Computed values

Calculations on NaHgSbS₄ (I-4) with PET-MAD-S 1.6+D3(BJ) (machine-learned potential) yield a second-order elastic constant C11 of 27.32 GPa, a second-order elastic constant C12 of 21.83 GPa, a second-order elastic constant C13 of 15.83 GPa, a second-order elastic constant C33 of 17.92 GPa and a second-order elastic constant C44 of 5.75 GPa.
With EAM (force field), we obtain for Ti3Cu2Al3 (P3m1) a second-order elastic constant C11 of 42.53 GPa, a second-order elastic constant C12 of 124.0 GPa, a second-order elastic constant C13 of 46.21 GPa, a second-order elastic constant C33 of 143.0 GPa and a second-order elastic constant C44 of -11.42 GPa.
With PET-MAD-S 1.6 (machine-learned potential), we obtain for NaBrF₂ (P6₃/mmc) (remark: doubtful: the cell is unstable against strain in DFT) a second-order elastic constant C11 of 38.92 GPa, a second-order elastic constant C12 of 14.01 GPa, a second-order elastic constant C13 of 22.92 GPa, a second-order elastic constant C33 of 81.32 GPa and a second-order elastic constant C44 of -8.94 GPa.
Calculations on KIn3As2Te2 (P-4m2) with PET-OMat-S (machine-learned potential) (remark: doubtful: the cell is unstable against strain in DFT) yield a second-order elastic constant C11 of 52.87 GPa, a second-order elastic constant C12 of 9.04 GPa, a second-order elastic constant C13 of 21.31 GPa, a second-order elastic constant C33 of 49.50 GPa and a second-order elastic constant C44 of -19.79 GPa.
With PBEsol, we obtain for ordered Sn₀.₄Ge₀.₆S₀.₄Se₀.₆ (R3m) (remark: doubtful: it relaxed to a cell whose proportions differ from the given one's by over 8%) a second-order elastic constant C11 of 104.9 GPa, a second-order elastic constant C12 of 24.29 GPa, a second-order elastic constant C13 of 32.94 GPa, a second-order elastic constant C33 of 56.73 GPa and a second-order elastic constant C44 of -27.45 GPa.
With PET-MAD-S 1.6 (machine-learned potential), we obtain for LaIrZn (P-6m2) a second-order elastic constant C11 of 112.9 GPa, a second-order elastic constant C12 of 129.1 GPa, a second-order elastic constant C13 of 51.85 GPa, a second-order elastic constant C33 of 96.71 GPa and a second-order elastic constant C44 of 18.77 GPa.
Calculations on Ca₃PtO₄ (I4/mmm) with MACE-MPA-0 (machine-learned potential) yield a second-order elastic constant C11 of 265.8 GPa, a second-order elastic constant C12 of 106.5 GPa, a second-order elastic constant C13 of 9.83 GPa, a second-order elastic constant C33 of 142.6 GPa and a second-order elastic constant C44 of -28.34 GPa.
With PBEsol+D4, we obtain for RbNaTeI₆ (P312) a second-order elastic constant C11 of 15.35 GPa, a second-order elastic constant C12 of 12.14 GPa, a second-order elastic constant C13 of 7.53 GPa, a second-order elastic constant C33 of 11.88 GPa and a second-order elastic constant C44 of 4.54 GPa.
With MACE-MPA-0+D3(BJ) (machine-learned potential), we obtain for CsCl3 (R-3m) a second-order elastic constant C11 of 13.87 GPa, a second-order elastic constant C12 of 11.73 GPa, a second-order elastic constant C13 of 10.93 GPa, a second-order elastic constant C33 of 12.21 GPa and a second-order elastic constant C44 of -0.68 GPa.
With PBEsol, we obtain for RbLuRuH6 (F-43m) (remark: doubtful: the cell is unstable against strain in DFT) a second-order elastic constant C11 of 112.0 GPa, a second-order elastic constant C12 of 34.04 GPa and a second-order elastic constant C44 of -209.8 GPa.
With HSE06, we obtain for HfV₂In₄ (I4/mmm) (remark: doubtful: the cell is unstable against strain in DFT) a second-order elastic constant C11 of 147.2 GPa, a second-order elastic constant C12 of 156.8 GPa, a second-order elastic constant C13 of 52.82 GPa, a second-order elastic constant C33 of 219.3 GPa and a second-order elastic constant C44 of 41.11 GPa.
With MACE-MPA-0 (machine-learned potential), we obtain for BaLaRuO₄ (I4mm) (remark: doubtful: the cell is unstable against strain in DFT) a second-order elastic constant C11 of 181.1 GPa, a second-order elastic constant C12 of 106.5 GPa, a second-order elastic constant C13 of 104.7 GPa, a second-order elastic constant C33 of 130.9 GPa and a second-order elastic constant C44 of -20.29 GPa.
With PET-OMat-S (machine-learned potential), we obtain for Zr₃NiIn₂ (P-3m1) (remark: doubtful: the cell is unstable against strain in DFT) a second-order elastic constant C11 of 134.0 GPa, a second-order elastic constant C12 of 114.2 GPa, a second-order elastic constant C13 of 74.85 GPa, a second-order elastic constant C33 of 165.9 GPa and a second-order elastic constant C44 of 7.41 GPa.
Calculations on MgScIrSi (F-43m) with MACE-MPA-0 (machine-learned potential) yield a second-order elastic constant C11 of 154.4 GPa, a second-order elastic constant C12 of 159.6 GPa and a second-order elastic constant C44 of 40.51 GPa.
Calculations on NaLiSe (R-3m) with PBEsol yield a second-order elastic constant C11 of 63.27 GPa, a second-order elastic constant C12 of 15.96 GPa, a second-order elastic constant C13 of 5.89 GPa, a second-order elastic constant C33 of 47.09 GPa and a second-order elastic constant C44 of -0.44 GPa.
With SevenNet-l3i5 (machine-learned potential), we obtain for SrZn3In (I4mm) a second-order elastic constant C11 of 56.43 GPa, a second-order elastic constant C12 of 27.09 GPa, a second-order elastic constant C13 of 40.08 GPa, a second-order elastic constant C33 of 56.02 GPa and a second-order elastic constant C44 of -46.81 GPa.